Simulation summary

Crystal; Case; Functional; Remark; Result
the gas-phase reaction Al(CH3CH(CH3)O)(CH3)2 + Si(NH2)4 → Al(CH3CH(CH3)O)(CH3)(NH2) + Si(CH3)(NH2)3; "second reactant: a molecular model of an amino group; surface modeled: silicon nitride"; ωB97M-V//ωB97X-D3(BJ); "not checked against measurements; the pair has a much lower bound form, so the molecule may stay on the site instead"; "Δ_rH(298 K) -19.5 kJ/mol; Gibbs free energy of reaction at 100 °C and 1 bar -19.2 kJ/mol; Gibbs free energy of reaction at 200 °C and 1 bar -19.5 kJ/mol; Gibbs free energy of reaction at 300 °C and 1 bar -19.8 kJ/mol; Gibbs free energy of reaction at 400 °C and 1 bar -20.3 kJ/mol"
gas-phase reaction SiH3(vinyl) → SiH2 + C2H4; -; PBE0-D3(BJ); not checked against measurements; "ΔH_rxn at 298 K 240.3 kJ/mol; reaction entropy at 298 K and 1 bar 140 J/(mol K)"
gas-phase oxidative addition Ir(MeCp) + NH3 → IrH(MeCp)(NH2); -; ωB97M-V//ωB97X-D3(BJ); "this method missed its lab check on transition metals' reaction enthalpies; strong spin-orbit coupling is left out"; "Δ_rH(298 K) -292.4 kJ/mol; Gibbs free energy of reaction at 100 °C and 1 bar -228.7 kJ/mol; Gibbs free energy of reaction at 200 °C and 1 bar -211.5 kJ/mol; Gibbs free energy of reaction at 300 °C and 1 bar -194.4 kJ/mol; Gibbs free energy of reaction at 400 °C and 1 bar -177.6 kJ/mol"
metathesis reaction BCl3 + BH3 → BHCl2 + BH2Cl in the gas phase; -; PBE0-D3(BJ)//ωB97X-D3(BJ); not checked against measurements; Δ_rH(298 K) -26.9 kJ/mol
the gas-phase abstraction Al(CH3)2Cl + SiCl3 → Al(CH3)2 + SiCl4; -; PW6B95-D3(BJ)//ωB97X-D3(BJ); -; Δ_rH(298 K) 60.2 kJ/mol
gas-phase reaction CH3N(CH3)CHCH2 → CH3NCHCH2 + CH3; -; optB88-vdW//PBE0-D3(BJ); -; Δ_rH(298 K) 274.0 kJ/mol
the gas-phase reaction Al(N(CH3)2)Cl2 → AlCl2 + N(CH3)2; -; r²SCAN-D4//PBE0-D3(BJ); not checked against measurements; Δ_rH(298 K) 359.4 kJ/mol
the gas-phase reaction ReO3(OiPr) → ReO3(OH) + propene; -; ωB97M-V//PBE0-D3(BJ); not checked against measurements; "ΔH_rxn at 298 K 81.9 kJ/mol; reaction Gibbs free energy at 298 K and 1 bar 29 kJ/mol; reaction Gibbs free energy at 500 K and 1 bar -10 kJ/mol; reaction Gibbs free energy at 700 K and 1 bar -49 kJ/mol"
gas-phase reaction Si(iPr)F3 → SiHF3 + propene; -; r²SCAN-D4//PBE0-D3(BJ); not checked against measurements; ΔH_rxn at 298 K 132.7 kJ/mol
gas-phase reaction Al(MeCp)I2 → AlI2 + MeCp; -; PBE0-D3(BJ); not checked against measurements; "Δ_rH(298 K) 310.5 kJ/mol; reaction entropy at 298 K and 1 bar 191 J/(mol K)"
gas-phase reaction Ti(NMe2)4 + H2 → TiH(NMe2)3 + HNMe2; -; CCSD(T)//PBE0-D3(BJ); not checked against measurements; ΔH_rxn at 298 K 94.9 kJ/mol
gas-phase reaction Si(CH3)3(OCH3) + Si(NH2)(OSiH3)3 → Si(CH3)3(NH2) + Si(OCH3)(OSiH3)3; "second reactant: a molecular model of an amino group on oxide; surface modeled: silicon oxynitride"; CCSD(T)//ωB97X-D3(BJ); not checked against measurements; Δ_rH(298 K) 0.5 kJ/mol
gas-phase reaction MoOF4 + Si(NH2)(OSiH3)3 → MoO(NH2)F3 + SiF(OSiH3)3; "second reactant: a molecular model of an amino group on oxide; surface modeled: silicon oxynitride"; PBE0-D3(BJ)//ωB97X-D3(BJ); not checked against measurements; Δ_rH(298 K) -34.0 kJ/mol
gas-phase reaction Mo(C6H6)(CO)3 → Mo(C6H6)(CO)2 + CO; -; optB88-vdW//PBE0-D3(BJ); the same calculation in ωB97M-V missed its lab check; Δ_rH(298 K) 233.5 kJ/mol
gas-phase reaction GeCl3(OtBu) → GeCl3(OH) + Me2C=CH2; -; PBE0-D3(BJ); not checked against measurements; "ΔH_rxn at 298 K 68.6 kJ/mol; reaction entropy at 298 K and 1 bar 191 J/(mol K)"
gas-phase protolysis Mo(CH2CHCH2)Cp(CO)2 + CH3OH → Mo(CH2CHCH2)(CH3O)(CO)2 + CpH; -; PBE0-D3(BJ)//ωB97X-D3(BJ); the same calculation in ωB97M-V missed its lab check on transition metals' reaction enthalpies; Δ_rH(298 K) 144.8 kJ/mol
gas-phase reaction SiF3(OiPr) → SiF3(OH) + propene; -; r²SCAN-D4//PBE0-D3(BJ); not checked against measurements; ΔH_rxn at 298 K 66.9 kJ/mol
gas-phase reaction GaMe2Et → GaHMe2 + C2H4; -; ωB97M(2)//PBE0-D3(BJ); not checked against measurements; ΔH_rxn at 298 K 112.8 kJ/mol
gas-phase reaction Pb(NEtMe)4 → Pb(NHMe)(NEtMe)3 + C2H4; -; r²SCAN-D4//PBE0-D3(BJ); not checked against measurements; ΔH_rxn at 298 K 79.5 kJ/mol
metathesis reaction Ga(CH3)3 + BH3 → GaH(CH3)2 + BH2CH3 in the gas phase; -; r²SCAN-D4//ωB97X-D3(BJ); not checked against measurements; Δ_rH(298 K) -27.0 kJ/mol
silyl-transfer reaction SiCl4 + Si2H6 → SiH3SiCl3 + SiH3Cl in the gas phase; -; PW6B95-D3(BJ)//ωB97X-D3(BJ); not checked against measurements; Δ_rH(298 K) -3.3 kJ/mol
gas-phase reaction MoHCp(CO)3 → MoCp(CO)3 + H; -; r²SCAN-D4//PBE0-D3(BJ); not checked against measurements; Δ_rH(298 K) 275.7 kJ/mol
gas-phase reaction CoCp2 + Si(OH)4 → Co(OSi(OH)3)Cp + CpH; "second reactant: a molecular model of a silanol, in a model with no Si-H; surface modeled: silica"; PW6B95-D3(BJ)//ωB97X-D3(BJ); not checked against measurements; Δ_rH(298 K) 74.0 kJ/mol
reaction of SiHCl3 with (CH3)3CNH2 to form SiCl3NHC(CH3)3 and H2 in the gas phase; -; r²SCAN-D4//ωB97X-D3(BJ); -; Δ_rH(298 K) -68.6 kJ/mol